First-principles data

We ran r2SCAN+rVV10 on ClF₃ adsorbed on germanium (100)-(2×1) with one OH and one H on every dimer, the OH groups lined up on the same side of the row (non-dissociative adsorption, θ = 0.78 nm⁻²) (remark: at best metastable, as a reacted form is lower in r2SCAN+rVV10) and found that its net Bader charge of the adsorbate is -0.26 e and its VL shift upon adsorption is 0.55 eV. We ran r2SCAN+rVV10 on acetic acid adsorbed on bare diamond(100), with symmetric dimers (2×1) (non-dissociative adsorption, θ = 0.99 nm⁻²) (remark: a lower magnetic state wasn't used; at best metastable, as a reacted form is lower in r2SCAN+rVV10) and found that its net Bader charge of the adsorbate is -0.44 e and its VL shift upon adsorption is 0.02 eV. We ran rev-vdW-DF2 on Si₂H₆ on the Si-terminated (101̄2) surface of TaSi₂ precovered with 17.7 Ta/nm² (1.53 nm² surface supercell) (remark: an adsorbed state may be short-lived; it may split as it lands; the layer has a lower arrangement that the search missed) and found that its net Bader charge of the adsorbate is -1.23 e, its ΔWF on adsorption is -0.07 eV and its ω_max of the adsorbate (harmonic) is 2162 1/cm. When CHC(O)CC(O)O adsorbed on the Ir(100) surface is calculated with rev-vdW-DF2, the net Bader charge of the adsorbate is -1.01 e, the change in work function due to adsorption of one adsorbate per 1.19 nm² is 0.69 eV and the ω_max of the adsorbate (harmonic) is 2991 1/cm.